Simulation summary

With r2SCAN, we obtain for MgZn₂SeTe₂ (space group P3m1) (under uniaxial strain of +1.2% in the [0001] direction) an E_strain of 0.925 meV atom⁻¹ and a uniaxial tensile stress (negative in compression) of 0.922 GPa.
With PBEsol, we obtain for BaSr₃Al₈ (space group P3m1) (cell parameters taken from BaCa₃Al₈) a DOS near EF (about ±0.4 eV) of 0.485 states/eV per atom.
Experiment gives unstrained CdO (Fm-3m) an optical gap of 2.1 eV (mostly optical values, may exceed electronic gap). With MS-B86bl, we obtain for CdO (cadmium oxide) (space group Fm3̄m) (under biaxial strain of +2.4% in the (001) plane, other dimensions fixed) a calculated band-gap energy of 0.0 eV.
Calculations on Pb₄SnTe₅ (space group R3̄m) (-3% equibiaxial strain in (0001)) with r2SCAN+rVV10 yield a mean atomic volume of 33 Å³/atom.
With HSE06, we obtain for Pb4SSe3 (space group R-3m) a calculated band-gap energy of 0.8 eV.
With r2SCAN, we obtain for B4 magnesium selenide (+3.6% equibiaxial strain in (112̄0)) a lowest zone-center optical phonon frequency (negative if imaginary) of 59.91 1/cm, an average lattice thermal conductivity at 300 K of 23.00 W m-1 K-1, a κph(300 K) perpendicular to the c axis of 22.85 W m-1 K-1, a c-axis component of the lattice thermal conductivity tensor at 300 K of 23.31 W m-1 K-1 and an isotropic average of the lattice thermal conductivity tensor at 300 K in the absence of isotopic disorder of 25.07 W m-1 K-1.
With r2SCAN, we obtain for MgAgScTe3 (space group Cm) (remark: without LO-TO splitting) a highest phonon wavenumber at q = 0 (without LO–TO splitting) of 255 1/cm.
Calculations on AuNCO (space group Cmcm) with r2SCAN (remark: doubtful: two programs disagree under PBEsol) yield a mean atomic volume of 16 Å³/atom.
Calculations on Li2CdPbO4 (space group I-42m) with TASK yield a me* of 0.34 m_0.
Calculations on TaCuCo₄ (space group F4̄3m) with TM yield a mean atomic volume of 12 Å³/atom.
Calculations on SrCu₂Sn (space group R3̄m) with r2SCAN yield an intrinsic resistivity at 300 K of 20 μΩ-cm.
Calculations on Rb₃KPo₂ (space group P4̄m2) with PBEsol yield a bulk modulus of 12 GPa.
Calculations on Hf₃NbC₄ (space group Pm3̄m) (cell parameters taken from Hf₃ZrC₄) with MS-PBEl yield a DOS near EF (about ±0.2 eV) of 0.195 states/eV per atom.
Calculations on HfRuTiSi₂ (space group I4̄m2) with r2SCAN yield a mean atomic volume of 16 Å³/atom.
With r2SCAN+SOC, we obtain for Y₃Si₂ (space group P4/mbm) a ΔEf of -0.8 eV atom⁻¹.
With LDA, we obtain for InGaAs₂ (space group P3m1) a mean atomic volume of 25 Å³/atom.